First-principles data

Task: estimate the DFT-r2SCAN result for the (100) facet of SrMgPt₂Zn [I-4m2, No. 119] (4.2 Å film).
Answer: surface energy γ 1.04 J/m^2

Q: What does SevenNet-l3i5 (machine-learned potential) give for Ta₂Ga₂O₂BrCl₇ [P1, No. 1] (remark: doubtful: it includes the strain energy of another functional's geometry)?
A: The heat of formation is -1.47 eV atom⁻¹.

Task: estimate the r²SCAN+D3(BJ)-ATM result for phosphorus at the carbon position (next to 6 Ti) in ordered Zr₀.₅Ti₁.₅C [P-3m1, No. 164] (1 in 12).
Answer: DOS within ~0.4 eV of EF 0.712 states/eV per atom

Task: estimate the TM result for iridium at the bismuth position in rhombohedral BiAlO₃ [R3c, No. 161] (1 in 8).
Answer: theoretical maximum gap around the Fermi energy 1.966 eV and theoretical energy separation between the highest filled and lowest empty states 1.966 eV